First-principles data

Task: estimate the r2SCAN+rVV10 result for Li2SnTeO6 (Pnn2).
Answer: formation energy from the elements -1.81 eV/atom

Task: estimate the r2SCAN result for double perovskite La2ZnRhO6.
Answer: formation energy from the elements -2.50 eV/atom

Task: estimate the r2SCAN+rVV10 result for BaHgS2 (Pmc21).
Answer: formation energy from the elements -1.40 eV/atom

Q: What does r2SCAN give for Ba6Ga10Al2O23(O2) (C2)?
A: The formation energy from the elements is -2.51 eV/atom.

Task: estimate the r2SCAN result for Hf3Pd2CuInSn2 (P3m1).
Answer: formation energy from the elements -0.58 eV/atom

Task: estimate the r2SCAN result for La2CrO6 (C2/c).
Answer: formation energy from the elements -3.04 eV/atom

Task: estimate the r2SCAN result for Ca6IrGa2 (P-62m).
Answer: formation energy from the elements -0.37 eV/atom

Task: estimate the r2SCAN result for In2(CN2)3 (P-31c).
Answer: formation energy from the elements 0.37 eV/atom

Q: What does r2SCAN give for HfGe (I41/amd)?
A: The formation energy from the elements is -0.66 eV/atom.

Q: What does r2SCAN+rVV10 give for InGaTeO6 (P42nm)?
A: The formation energy from the elements is -1.66 eV/atom.

Task: estimate the HSE06 result for WMoSe3S (P-6m2).
Answer: formation energy from the elements -0.75 eV/atom

Q: What does r2SCAN+rVV10 give for Hf6Ge7Se7 (C2/m)?
A: The formation energy from the elements is -0.98 eV/atom.